Computed values

PBEsol run on Co2USi2 [Fmmm, No. 69], +3% biaxial (001) strain at constant perpendicular cell length finished: average distance from each atom to its closest neighbor = 2.440 Å, smallest first-neighbour distance of silicon = 2.289 Å, longest Si–neighbour distance in the first coordination sphere = 2.419 Å
r2SCAN run on Ni4ZrHf2As4 [I-42m, No. 121] (remark: doubtful) finished: harmonic mean of the directional hole effective masses = 0.960 m_e
LDA run on V3Se2Te4 [P-6m2, No. 187] (remark: doubtful: it includes the strain energy of another functional's geometry) finished: formation energy from the elements = -0.37 eV per atom
r2SCAN run on Hf2Ru [I4/mmm] finished: crystal density = 13.81 g cm⁻³, average distance from each atom to its closest neighbor = 2.793 Å, a-axis length = 3.243 Å, c = 10.47 Å, ⟨d⟩ from the Hf site to its 14 NNs = 3.091 Å
PBEsol run on Zn4MgO5 [Immm, No. 71], (001)-plane biaxial strain: +1% finished: electron effective mass m* = 0.20 m_e
MACE-MPA-0 (machine-learned potential) run on KU2Te6 [Immm] (remark: without LO-TO splitting) finished: highest-frequency Γ mode without LO–TO splitting = 145 cm^-1
MS-B86bl run on TaAg2LiSe4 [P-42m, No. 111] (remark: doubtful) finished: harmonic mean of the directional hole effective masses = 0.715 m_e
HSE06 run on FeScC2 [Amm2, No. 38], at the lattice parameters of ErFeC2 finished: magnetic moment per atom = 0.58 μB/atom
GAM run on TlAg2CsSe2 [P-3m1, No. 164] finished: electron effective mass m* = 0.06 m_e
PBEsol+DMFT run on ZrPdAuTl [F-43m] finished: largest long-lived d-shell local moment in the paramagnetic state = 0.020 μ_B, largest equal-time local magnetic moment of any d shell = 0.712 μ_B, m*/m_band = 1.006
rev-vdW-DF2 run on NCl [F-43m, No. 216] finished: crystal density = 2.389 g cm⁻³, average distance from each atom to its closest neighbor = 2.235 Å, a-axis length = 5.161 Å, shortest interatomic distance involving N = 2.235 Å
r2SCAN run on Ni6PdIr2Mn3 [Pmm2, No. 25] finished: near-Fermi-level density of states (DOS, window half-width ≈ 0.4 eV) = 0.754 states/eV per atom, spin polarization near E_F = 0.35 %, highest spin magnetic moment among all atomic sites = 3.698 μ_B